Simulation summary

P at the Σ3 (112)[1-10] symmetric tilt grain boundary in bcc W, one solute atom per 0.74 nm²
functional: DFT-PBEsol
remark: the same calculation in r2SCAN missed its lab check
solute segregation energy to the lowest-energy site from a substitutional site in bulk W (negative if bound): -0.58 eV